Simulation summary

According to PBEsol, Ti4TaCo3 (P4/mmm) has a DOS within ~0.2 eV of EF of 1.016 states/eV per atom, a shear modulus (VRH average) of 56.82 GPa, a Hill-averaged Young's modulus of 154.6 GPa, an elastic modulus C11 of 261.7 GPa, an elastic modulus C12 of 153.2 GPa and an elastic modulus C13 of 151.6 GPa.

At the r2SCAN level, rhombohedral RbLuIn2I6 (rubidium lutetium indium iodide) (R3) shows an elastic modulus C13 of 9.30 GPa, an elastic modulus C33 of 10.97 GPa, an elastic modulus C44 of 4.94 GPa, a Poisson's ratio νH in the Hill approximation of 0.424, a longitudinal wave speed cL in a polycrystal of 1.753 km/s and a S-wave velocity of the polycrystalline material of 0.638 km/s.

According to LDA, D019 titanium trialuminide (remark: doubtful: it includes the strain energy of another functional's geometry) has a ΔEf of -0.35 eV per atom. In the lab, TiAl3 (I4/mmm) shows a formation enthalpy of -35 kcal/mol, or -0.379 eV/atom (298 K).

At the r2SCAN level, rhombohedral AlB3As4 (R3m) shows a ρ_calc of 4.702 g/cm³, an average distance from each atom to its closest neighbor of 2.112 angstrom, a unit cell dimension a of 3.526 angstrom, a lattice constant c of 35.33 angstrom and a mean distance between the As site and its first-shell neighbors of 2.126 angstrom.

According to PBEsol+D3, monoclinic Mg2Ge2P3Sb (C2) (remark: doubtful: it includes the strain energy of another functional's geometry) has a ΔEf of -0.21 eV per atom.

At the PBEsol level, orthorhombic NbVN2 (niobium vanadium nitride) (Pmc2_1) shows a ΔEf of -1.29 eV per atom.

At the SOGGA level, monoclinic TaNbGe2Si2 (C2/m) shows a DOS within ~0.2 eV of EF of 0.281 states/eV per atom.

According to r2SCAN+SOC, rhombohedral In3GaP3Sb (R3m) (ε_[1-100] = -3%, uniaxial) has an elastic strain energy of 7.020 meV/atom and a uniaxial tensile stress (negative in compression) of -2.785 GPa.

According to SCAN, cubic Sc2RhPd intermetallic (Fm-3m) has a computed band gap of 0.00 eV.

According to HSE06, Zn4SeS2Te (I-4) (remark: doubtful: it includes the strain energy of another functional's geometry) has a mixing energy relative to Zn4Se3Te and Zn4S3Te in the I-42m structure of -1.178 meV/atom.

According to MACE-MPA-0 (machine-learned potential), orthorhombic Ir2RhAl3 intermetallic (Cmmm) ((001) biaxial strain, ε = +1%) has a frequency of the lowest Γ-point optical mode (negative values denote imaginary frequencies) of 98.30 cm-1.

At the MACE-MPA-0 (machine-learned potential) level, Na3SeO4H (P-43m) shows a ΔEf of -1.21 eV per atom.

According to r2SCAN, trigonal Y2Zn6Ga intermetallic (P-3m1) has a ρ_calc of 6.664 g/cm³, an average distance from each atom to its closest neighbor of 2.661 angstrom, a unit cell dimension a of 5.621 angstrom, a lattice constant c of 5.827 angstrom and a mean Ga-site bond distance (CN = 6) of 2.634 angstrom.

At the PET-OMAD-S (machine-learned potential) level, tetragonal RuPt intermetallic (P4/mmm) shows a shear modulus (VRH average) of 162.6 GPa, a Hill-averaged Young's modulus of 413.3 GPa, a max. Γ phonon freq. (computed cell) of 206.4 cm-1, a mixing energy relative to Pt and Ru in the Fm-3m structure of 23.59 meV/atom, a Poisson's ratio νH in the Hill approximation of 0.271 and a longitudinal wave speed cL in a polycrystal of 5.454 km/s.

According to PBEsol, hexagonal Y3PtAl3Si2 (yttrium platinum aluminum silicide) (P-62m) has an elastic modulus C33 of 206.1 GPa, an elastic modulus C44 of 100.7 GPa, a Poisson's ratio νH in the Hill approximation of 0.228, a longitudinal wave speed cL in a polycrystal of 5.875 km/s, a S-wave velocity of the polycrystalline material of 3.486 km/s and a Debye temperature derived from elastic moduli of 431.4 K.

According to MS-PBEl, hexagonal Mg4IrAuSn2 intermetallic (P-6m2) has a mean atomic volume of 20.0 Å3/atom.

At the DD-r2SCANH level, cubic gold(I) sulfide (Au2S) (Pn-3m) shows a computed minimum direct band gap of 3.255 eV.

According to PBEsol, tetragonal ScIrRhSi2 (scandium iridium rhodium silicide) (I-4m2) has a DOS within ~0.2 eV of EF of 0.389 states/eV per atom, a shear modulus (VRH average) of 91.27 GPa, a Hill-averaged Young's modulus of 235.8 GPa, an elastic modulus C11 of 302.5 GPa, an elastic modulus C12 of 148.8 GPa and an elastic modulus C13 of 117.0 GPa.

According to MACE-MPA-0 (machine-learned potential), tetragonal Ga4AlSb4As (I-4m2) (remark: without LO-TO splitting) has a highest phonon wavenumber at q = 0 (without LO–TO splitting) of 295 cm-1.

According to r2SCAN, cubic RuPdZn2 intermetallic (Fm-3m) has a ρ_calc of 10.34 g/cm³, an average distance from each atom to its closest neighbor of 2.603 angstrom, a unit cell dimension a of 6.011 angstrom and a mean Zn-site bond distance (CN = 8) of 2.603 angstrom.

At the HSE06 level, cubic Zn2Ge (zinc germanide) (Fm-3m) shows a ΔEf of 0.07 eV per atom.

At the SOGGA level, HfVN2 (I41/amd) (remark: not the ground state) shows a magnetization M of 0.20 μ_B/atom.

According to HSE06, cubic HfFe4Pd intermetallic (F-43m) has a magnetization M of 1.73 μ_B/atom.

At the HSE06 level, HfVNi2Ge4 (P4mm) (on the lattice of HfTiNi2Ge4) shows a computed band gap of 0.00 eV.